Calculated properties

| crystal | symmetry | functional | E_f [eV atom⁻¹] |
|---|---|---|---|
| ScPtCu | Cmcm | r2SCAN | -0.88 |